cubic Sc<sub>5</sub>AgS<sub>8</sub> (scandium silver sulfide) (space group F-43m), -1% biaxial strain in the (111) plane
functional: HSE06
calculated smallest direct gap: 2.400 eV
energy relative to the unstrained cell: 1.756 meV/atom
mean in-plane stress, positive in tension: -1.204 GPa

SnSe2 (space group R-3m), +2% uniaxial strain along [11-20]
functional: HSE03
calculated smallest direct gap: 1.137 eV
experiment: unstrained SnSe2 (CdI2 type (C6), P-3m1): smallest direct gap = 1.62 eV (direct transition, optical absorption)

Y4H11F (space group Cm), on the lattice of La4H11F
functional: r2SCAN+D3(BJ)
remark: doubtful: a control may not isolate what it is meant to, or may not be quite as described
calculated smallest direct gap: 1.782 eV

Pb2Zn2S3Te (space group Amm2), on the lattice of Pb2Cd2S3Te
functional: HSE06
calculated smallest direct gap: 1.988 eV
hole mass (harmonic mean over directions): 0.792 m_e

tetragonal Ca<sub>4</sub>Sb<sub>2</sub>S (space group I4/mmm)
functional: HSE06
calculated smallest direct gap: 1.804 eV
hole mass (harmonic mean over directions): 0.311 m_e

NaS (space group Cmce), +2.25% shear strain between [100] and [010]
functional: GLLB-SC
calculated smallest direct gap: 3.856 eV

rhombohedral Rb<sub>2</sub>K<sub>2</sub>ZnP<sub>2</sub> (rubidium potassium zinc phosphide) (space group R-3m), +1.2% uniaxial strain along [1-100]
functional: RS-DDH
calculated smallest direct gap: 2.052 eV

rhombohedral BiAlO<sub>3</sub>, -1.2% uniaxial strain along [11-20]
functional: DSH
calculated smallest direct gap: 4.902 eV

monoclinic In<sub>5</sub>AlP<sub>6</sub> (indium aluminum phosphide) (space group Pm)
functional: PBEsol
calculated smallest direct gap: 0.885 eV

trigonal SnPt<sub>3</sub>S<sub>4</sub>Se<sub>4</sub> (space group P3m1), at 1 GPa
functional: HSE06+D3(BJ)
calculated smallest direct gap: 1.202 eV

monoclinic ordered Ga<sub>0.4</sub>Al<sub>0.6</sub>P (space group Cm), -0.75% uniaxial strain along [100]
functional: PBEsol
calculated smallest direct gap: 1.982 eV

orthorhombic SrPb<sub>4</sub>Se<sub>4</sub>S (space group Immm), -1% biaxial strain in the (100) plane
functional: HSE06
calculated smallest direct gap: 1.315 eV
energy relative to the unstrained cell: 1.904 meV/atom
mean in-plane stress, positive in tension: -1.014 GPa

BaSnF6 (space group Fm-3m), +1.6% biaxial strain in the (111) plane
functional: PBEsol
calculated smallest direct gap: 5.844 eV

rhombohedral GaScO<sub>3</sub> (gallium scandium oxide) (space group R3m)
functional: HSE06
calculated smallest direct gap: 3.699 eV

triclinic La<sub>3</sub>In<sub>3</sub>Se<sub>2</sub>S<sub>4</sub> (space group P1), on the lattice of Y3In3Se2S4
functional: GW (G0W0 from r2SCAN)
calculated smallest direct gap: 1.649 eV

trigonal ordered SnTe<sub>0.25</sub>S<sub>1.75</sub> (space group P3m1), +1.5% biaxial strain in the (0001) plane
functional: HSE06+D3(BJ)
calculated smallest direct gap: 1.635 eV
hole mass (harmonic mean over directions): 0.540 m_e